Calculated properties

PET-OMat-S (machine-learned potential) run on monoclinic Al4Ga4P3As5 [Pm], ε_[010] = +0.8%, uniaxial finished: cell volume per atom = 22.7 Å^3/atom
DFT-PBEsol run on monoclinic Bi2Sn2Ni3 [C2/m], (001)-plane biaxial strain: -0.75% finished: cell volume per atom = 18.8 Å^3/atom
PBE+U run on rhombohedral Co2NiBa2O6 [R-3m] finished: net magnetization = 0.00 μB per atom
DFT-PBE run on V4Co7Ge6 [Im-3m] finished: largest single-site spin moment (m_max) = 0.900 μ_B
MACE-MPA-0 (machine-learned potential) run on hexagonal Co6MoTi [P-6m2] finished: C44 = 69.73 GPa, Hill-averaged Poisson ratio = 0.301, polycrystalline longitudinal sound velocity = 5.981 km/s, polycrystalline transverse sound velocity = 3.190 km/s, Debye temperature (elastic) = 468.1 K
DFT-PBEsol run on pyrochlore Lu2Ti2O7 [Fd-3m], at 8 GPa finished: a-axis lattice constant = 9.855 Å, mass per unit volume = 7.741 g/cm^3, mean nearest-neighbour distance = 1.983 Å, shortest Ti–X distance (X in the first shell) = 1.927 Å, maximum first-shell bond length around titanium = 1.927 Å, volumetric strain = -3.632 %; vs experimental value: Lu2Ti2O7 (Fd-3m) at ambient pressure: a = 10.026 Å (X-ray diffraction), density = 7290 kg/m³
DFT-PBEsol run on LiGaW2O8 [P2/c], +3% shear strain between [001] and [010] finished: mean nearest-neighbour distance = 1.859 Å, shortest Ga–X distance (X in the first shell) = 1.913 Å, maximum first-shell bond length around gallium = 2.127 Å
DFT-PBEsol run on Ba3Au2 [R-3], at 1 GPa finished: density of states N(E) averaged over approximately E_F ± 0.4 eV = 0.841 states/eV per atom
DFT-r2SCAN run on orthorhombic BaTeF6 [Fdd2], ε_[010] = -1%, uniaxial (remark: doubtful) finished: hole effective mass (harmonic mean over directions) = 4.508 m_0
DFT-PBE run on tetragonal ZrZn4Sb2As2 [P4/mmm], +3% biaxial strain parallel to (001), zero out-of-plane strain (remark: doubtful) finished: strain energy per atom = 15.49 meV atom⁻¹
DFT-PBEsol run on trigonal Cd3SeTe2 [P-3m1] finished: cell volume per atom = 25.5 Å^3/atom
DFT-PBEsol run on tetragonal ZnCs3Br5 [I4/mcm], (001)-plane biaxial strain: -1.5% (remark: doubtful) finished: hole effective mass (harmonic mean over directions) = 1.686 m_0
MACE-MPA-0 (machine-learned potential) run on cubic caesium germanium bromide [Pm-3m] finished: polycrystalline longitudinal sound velocity = 3.143 km/s, polycrystalline transverse sound velocity = 1.810 km/s, Debye temperature (elastic) = 181.7 K
PBEsol+D3(BJ) run on orthorhombic AlGa5P6 [C222], +2.4% biaxial strain parallel to (001), zero out-of-plane strain finished: calculated E_g = 1.36 eV
DFT-PBE run on CuMnO2 [P4/mmm], at 3 GPa finished: net magnetization = 0.00 μB per atom
LAK run on monoclinic MnLiSeTe [Cm], ε_[100] = +3%, uniaxial finished: net magnetization = 0.00 μB per atom
DFT-PBE run on rhombohedral SnMg2GeO6 [R3] finished: mass per unit volume = 5.226 g/cm^3, mean nearest-neighbour distance = 1.976 Å, a-axis lattice constant = 5.180 Å, cell length c = 13.79 Å, ⟨d⟩ from the Mg site to its 3 NNs = 2.049 Å
PBE+D3(BJ) run on CdSn2ZnO4 [I4mm], on the lattice of MgSn2ZnO4 finished: electron effective mass = 0.45 m_0
DFT-PBEsol run on WRu4Ir [Amm2] finished: a-axis lattice constant = 4.310 Å, unit cell dimension b = 2.724 Å, cell length c = 14.13 Å, mass per unit volume = 15.62 g/cm^3, mean nearest-neighbour distance = 2.659 Å, shortest W–X distance (X in the first shell) = 2.651 Å
DFT-PBE run on rhombohedral ordered In0.5Al1.5O3 [R-3] finished: electron effective mass = 0.38 m_0
DFT-PBE run on palmierite-type Sr3P2O8 finished: hole effective mass (harmonic mean over directions) = 1.990 m_0
DFT (LDA) run on CsCl-type ZnZr finished: density of states N(E) averaged over approximately E_F ± 0.2 eV = 0.292 states/eV per atom, average Fermi velocity = 3.315 10⁵ m/s
GFN1-xTB (tight binding) run on hexagonal ZnW6SiSe6 [P-6] finished: cell volume per atom = 19.9 Å^3/atom
DFT-r2SCAN run on tetragonal FeRbBr4 [P4/mmm] finished: formation energy = -1.16 eV atom⁻¹
HSE06@PBE run on Sn3PbO4, 2D form finished: calculated direct band gap = 3.602 eV
DFT-PBEsol run on RhO2 [P42/mnm], +0.75% uniaxial strain along [110] finished: density of states N(E) averaged over approximately E_F ± 0.2 eV = 0.600 states/eV per atom, strain energy per atom = 0.663 meV atom⁻¹, uniaxial stress σ (positive in tension) = 3.083 GPa
DFT (LDA) run on rhombohedral NbZrO4 [R-3m] finished: calculated E_g = 0.00 eV
DFT-PBE run on rhombohedral ordered Sc0.5In0.5N [R-3m] finished: hole effective mass (harmonic mean over directions) = 0.422 m_0, G_H = 100.2 GPa, aggregate Young's modulus Y (VRH) = 253.5 GPa, C11 = 357.0 GPa, C12 = 103.7 GPa
SevenNet-l3i5 (machine-learned potential) run on monoclinic ordered HfSe1.25Te0.75 [Cm], Cm configuration, 50% heteroatomic pairs (remark: doubtful: it includes the strain energy of another functional's geometry) finished: energy measured from that of the Cm ordering with an unlike-pair fraction of 33% = -2.421 meV atom⁻¹
DFT-r2SCAN run on LaY [P-6m2] finished: cell volume per atom = 35.5 Å^3/atom
DFT-PBEsol run on orthorhombic dibarium silicate [Pnma], (010)-plane biaxial strain: -1.5% (remark: doubtful) finished: hole effective mass (harmonic mean over directions) = 2.147 m_0
DFT-r2SCAN run on cubic palladium diselenide [Pa-3] finished: density of states N(E) averaged over approximately E_F ± 0.4 eV = 0.566 states/eV per atom